{"formula": "reaction Co(iPr-amd)2* → Co(CH3CH(CH3)NC(CH2)NCH(CH3)CH3)(iPr-amd)* + H* on Si-terminated CoSi2(111) precovered with 2.0 N(CH3)2 per nm²", "case": "1.49 nm² cell, iPr-amd: N,N'-diisopropylacetamidinate", "xc": "RPBE//rev-vdW-DF2", "remark": "may be bound too weakly, as this method favours another spin; the reactant is unbound in this method, so this means little", "activation energy from the adsorbed reactant [eV]": 2.18}
{"formula": "reaction IrCp(CO)2* → Ir(CO)2* + (Cp)* on Ir(111) precovered with 5.6 CO per nm²", "case": "surface cell area 1.61 nm²", "xc": "rev-vdW-DF2", "d(Ir–C) at the transition state for the bond being cleaved [Å]": 2.44, "TS imaginary mode frequency with a frozen slab (absolute value) [1/cm]": 193, "q_Bader(ads) at the TS [e]": -0.15, "ΔZPE‡ (forward) [eV]": -0.04}
{"formula": "6-atom Ru cluster on the hydroxylated m-HfO2 (-111) surface, with terminal and bridging OH coverages of 2.3 and 2.3 nm⁻²", "case": "no chemical reaction with the support", "xc": "r2SCAN+rVV10", "remark": "this method missed its lab check; rests on an intact structure that is metastable against reacting with the surface; the flat form may be barely stable, or a saddle; the flat form isn't level", "energy of the heaped or upright form relative to the flat-lying form [eV]": -3.13}
{"formula": "substitutional potassium on an niobium site in a-NbN", "case": "unweighted average over sites", "xc": "RPBE on r2SCAN geometries", "remark": "not checked against measurements; a learned potential made the glass; only 1 site gave a value; sites were chosen for an easy hop of the host's atom", "barrier to jump into a neighbouring Nb vacancy [eV]": 0.46, "activation energy of the vacancy hop relative to that of Nb itself (difference in barriers minus vacancy binding) [eV]": -1.68}